Computed values

Task: estimate the DFT (r2SCAN) result for Cu2IrZn(100) surface (Cmcm, no. 63).
Answer: surface energy per unit area 1.75 J/m²

Q: What does r2SCAN+rVV10 give for the (110) surface of Hg5In2S8 (I-4m2)?
A: The surface energy per unit area is 0.44 J/m².

Task: estimate the DFT (r2SCAN) result for O9Ta2Zn4(102) surface (Pbcn, no. 60).
Answer: surface energy per unit area 1.06 J/m²

Task: estimate the DFT (r2SCAN) result for Hf9Mg6N16(210) surface (P-42m, no. 111).
Answer: surface energy per unit area 1.83 J/m²